DFT results

With HSE06 on r2SCAN geometries, we obtain for a Zn atom (bonded to 5 O at 1.95 to 2.30 Å) in a-InGaZnO$_{4}$ (low density, 5.53 g/cc) (pristine, quenched model 7) (remark: such values missed their lab check; a learned potential made the glass) a ⁶⁷Zn quadrupole coupling constant (C_Q) of 25.0 MHz.

Calculations on a Zn atom (bonded to 4 O; 2.80 Å from the defect) at an O vacancy holding two H (charge +2; as one H on metal and a hydroxyl; the missing O was bonded to 2 Ga and 1 Zn; nearest metals Ga at 1.4 Å, Zn at 1.9 Å, Ga at 2.3 Å, Zn at 3.6 Å and Zn at 3.6 Å) in amorphous Ga-Zn-O with Ga:Zn = 1:5 with HSE06 on r2SCAN geometries (remark: such values missed their lab check; a learned potential made the glass; includes a lasting rearrangement of the glass) yield a ⁶⁷Zn quadrupole coupling constant (C_Q) of -17.0 MHz.

Calculations on a Zn atom (bonded to 4 O; to 5 O without the defect; 3.37 Å from the defect) at an O vacancy holding two H (charge 0; as two H on metals; the missing O was bonded to 3 In and 1 Zn; nearest metals In at 2.1 Å, Zn at 2.1 Å, In at 2.2 Å, In at 2.6 Å and Zn at 2.9 Å) in amorphous In-Zn oxide (In:Zn = 1:3) with HSE06 on r2SCAN geometries (remark: such values missed their lab check; a learned potential made the glass) yield a ⁶⁷Zn quadrupole coupling constant (C_Q) of 18.5 MHz.

With r²SCAN, we obtain for a Zn atom (neighbours O at 2.02, 2.10, 2.15 and 2.27 Å; H at 1.69 Å; nearest metal In at 3.01 Å; 1.69 Å from the defect) at an O vacancy holding two H (charge 0; as two H on metals; the missing O was bonded to 1 In and 3 Zn; nearest metals Zn at 1.8 Å, In at 2.1 Å, Zn at 2.1 Å, Zn at 2.6 Å and Zn at 3.5 Å) in amorphous mixed oxide of indium, gallium and zinc in the atomic proportions 1:1:2 (remark: such values missed their lab check; a learned potential made the glass) a ⁶⁷Zn quadrupole coupling constant (C_Q) of -12.6 MHz and a η (EFG) of 0.19.

With LAK on r2SCAN geometries, we obtain for a Zn atom (bonded to 4 O; 2.96 Å from the defect) at interstitial H (charge -1; as a hydroxyl; nearest metals Ga at 2.4 Å, Zn at 2.6 Å, In at 2.7 Å, In at 2.7 Å and Zn at 3.0 Å) in amorphous mixed oxide of indium, gallium and zinc in the atomic proportions 1:3:6 (remark: such values missed their lab check; a learned potential made the glass; metals trap two of the electrons, and in HSE06 such forms are almost never as stable as charge +1) a ⁶⁷Zn quadrupole coupling constant (C_Q) of -21.8 MHz.